Task: estimate the r²SCAN result for Ca3Ag2Zn (Cmmm).
Answer: formation enthalpy -0.25 eV/atom

Q: What does GGA-PBEsol give for molybdenum titanium carbide (MoTi4C5) (I4/m)?
A: The room-temperature resistivity is 28.0 micro-ohm cm.

Task: estimate the GGA-PBEsol result for Ga2AgAsTe2 (I-4m2).
Answer: lowest q = 0 optical phonon frequency ν_opt (minus sign if imaginary) 30.96 cm⁻¹, lattice thermal conductivity (κ_xx + κ_yy + κ_zz)/3 at 300 K 3.272 W/m-K, phonon thermal conductivity κ_ph in the plane normal to c at 300 K 3.875 W/m-K and mean phonon thermal conductivity κ_ph at 300 K, excluding phonon-isotope scattering 3.310 W/m-K

Task: estimate the HSE result for zirconium gallium iron nitride (Zr6Ga2FeN3) (C2/m).
Answer: net magnetization 0.15 Bohr magnetons per atom